MACE-MPA-0 (machine-learned potential) gives ordered RuGe0.125Si0.875 in R3, No. 146 a lowest optical phonon at the zone centre (negative if imaginary) of 118.7 cm⁻¹.
PBE gives ordered TiS1.5Te0.5 in R-3m, No. 166 a theoretical band gap of 0.00 eV.